First-principles data

Compound  Space group  System  Theory  Remark  Result
rhombohedral ordered K0.5Na0.5BaBr3  R3  -  DFT (r2SCAN)  without LO-TO splitting  highest phonon wavenumber at q = 0 (without LO–TO splitting) 135 cm^-1
Li5VO5  C2/m  -  r2SCAN+D3(BJ)-ATM  doubtful  hole effective mass (harmonic mean over directions) 1.482 m0
tetragonal CdAt2  P42/nmc  -  optB86b-vdW  -  computed direct band gap 1.034 eV
Ta4W3  P6/mmm  -  hybrid DFT (HSE06)  -  density of states within about 0.2 eV of the Fermi energy 0.601 states/eV per atom
tetragonal Y4ZnAl  P4/mmm  -  hybrid DFT (HSE06)  -  computed E_g 0.0 eV
tetragonal Zr3Te2  I4/mmm  -  rev-vdW-DF2  -  computed E_g 0.0 eV
hexagonal ScCd2  P6/mmm  same cell size and shape as ScZn2  DFT (PBEsol)  without LO-TO splitting  highest phonon wavenumber at q = 0 (without LO–TO splitting) 289 cm^-1
monoclinic Cd3AsClI2  Pm  -  MACE-MPA-0 (machine-learned potential)  -  lowest ω_opt(Γ) (< 0 if imaginary) 26.81 cm^-1
In3CrNi2O6  C2/m  -  hybrid DFT (HSE06)  -  computed E_g 0.0 eV
trigonal Ce2N2Te  P-3m1  -  DFT (PBEsol)  -  bulk elastic modulus 102 GPa
SnSi3Ge4  P3m1  -  GFN1-xTB (tight binding)  -  lowest ω_opt(Γ) (< 0 if imaginary) 36.61 cm^-1
tetragonal ScGaAlN3  I4mm  under 2.5 GPa pressure  DFT (LDA)  -  volume per atom 9 A^3/atom
rhombohedral Y2SeH4  R-3m  -  HSEsol  -  lowest ω_opt(Γ) (< 0 if imaginary) 116.3 cm^-1
orthorhombic Ta5Mo  Cmmm  -  MACE-MPA-0 (machine-learned potential)  -  formation enthalpy -0.1 eV/atom
tetragonal AgAl7  P4/mmm  -  hybrid DFT (HSE06)  -  bulk elastic modulus 83 GPa
orthorhombic ordered LuScS2Br0.5Cl1.5  Fmm2  -  SCAN+rVV10  -  average electron effective mass 1.58 m0
tetragonal NaCl2  I4/mmm  -  DFT (r2SCAN)  -  D_calc 1.906 g cm⁻³; average nearest-neighbor distance 2.523 Å; lattice parameter along the a axis 3.909 Å; lattice parameter c 21.41 Å; average distance from the Na site to its 9 nearest neighbors 3.281 Å
KClF  I4/mmm  -  PBEsol+D3(BJ)  -  volume per atom 21 A^3/atom
trigonal ZrHfNbN3  P3m1  ε_biax = -1.5% in the (0001) plane  DFT (PBEsol)  -  density of states within about 0.2 eV of the Fermi energy 0.341 states/eV per atom; energy difference ΔE with respect to the unstrained lattice 7.704 meV atom⁻¹; average in-plane normal stress (+ tensile, − compressive) -7.314 GPa
hexagonal Mg3PtAl3Si2  P-62m  -  DFT (PBEsol)  -  formation enthalpy -0.4 eV/atom
Hf6NiGe2  P-62m  -  DFT (PBEsol)  -  lowest ω_opt(Γ) (< 0 if imaginary) 98.76 cm^-1
trigonal Sr2CdBr6  P-31m  under 1.5 GPa pressure  r2SCAN+D3(BJ)  -  volume per atom 32 A^3/atom
orthorhombic Sr2Au3Si  Pmm2  -  hybrid DFT (HSE06)  -  density of states within about 0.4 eV of the Fermi energy 0.359 states/eV per atom
trigonal ordered Zn0.5Cd0.5Se  P3m1  superlattice, 4/4 stacking  Stillinger-Weber (force field)  -  volume per atom 25 A^3/atom
rhombohedral SrNiBr6  R-3m  same cell size and shape as RaNiBr6  PET-MAD-S 1.6 (machine-learned potential)  without LO-TO splitting  highest phonon wavenumber at q = 0 (without LO–TO splitting) 256 cm^-1
hexagonal MoRu3Co2  P-6m2  -  PBEsol+SOC  -  net magnetic moment μ 0.4 μ_B/atom
tetragonal ScTaP2  P4/mmm  same cell size and shape as ScZrP2  rev-vdW-DF2  -  computed E_g 0.0 eV
orthorhombic ordered In0.25Ga0.25Al0.5P  Amm2  -  DFT (LDA)  -  computed E_g 1.3 eV
tetragonal ordered LiBr0.2I0.8  I4/mmm  -  DFT (LDA)  -  average electron effective mass 0.30 m0
VNb  Fd-3m  -  DFT (LDA)  -  density of states within about 0.2 eV of the Fermi energy 1.561 states/eV per atom; Fermi velocity averaged over the Fermi surface 4.109 10⁵ m/s
tetragonal Au5Cu4  I4/mmm  -  DFT (PBEsol)  -  formation enthalpy 0.0 eV/atom
hexagonal NaZnP  P63/mmc  -  DD-RSH-CAM  -  computed direct band gap 1.956 eV